DFT results

vdW-DF-C09 gives MgCdZn2O4 (space group R3m) a calculated Eg of 0.48 eV.

HSE06 predicts that a two-dimensional structure of BiSbTe3 (biaxially strained in plane by +3%) has a calculated Eg of 0.90 eV.

HSEsol predicts that ordered Sn0.5Si0.5C4 (space group P1) (P1 atomic arrangement with 60% mixed pairs) has a calculated Eg of 1.44 eV.

rev-vdW-DF2 predicts that 3R-MoS2 (space group R3m) has a calculated Eg of 0.73 eV.

HSE06@PBE predicts that WMo3S7Te (space group P3m1) ((0001) plane strained biaxially by +1%) has a calculated Eg of 0.81 eV.

LDA predicts that RbGaCuAs2 (space group P-4m2) has a calculated Eg of 0.00 eV.

PBE predicts that ordered Si0.5Ge0.5 (space group Pmm2) ((001) plane strained biaxially by +0.8%) has a calculated Eg of 0.46 eV. Experimentally, Si0.5Ge0.5 (alloy, amorphous) has an optical gap of 1.45 eV (film, hydrogenated a-Si,Ge:H, about 50 at.% Ge, glow discharge, Tauc plot).

PBEsol gives ZrPtSi (space group Pnma) ((001) plane strained biaxially by +2.25%) a calculated Eg of 0.00 eV.

B3LYP predicts that Sb6TeSe5 (space group P3m1) (remark: doubtful: the step to a band edge, which was taken from another method's bands, may not hold here) has a calculated Eg of 0.75 eV.

PBEsol predicts that Ti2CN (space group Cm) has a calculated Eg of 0.00 eV.

GW (G0W0 from PBE) predicts that zinc-blende InP (space group F-43m) has a calculated Eg of 1.30 eV. As measured, it has a band gap of 1.35 eV (300 K).

PBEsol predicts that SnMgO2 (space group P21/m) ((001) plane strained biaxially by -1%) has a calculated Eg of 1.64 eV.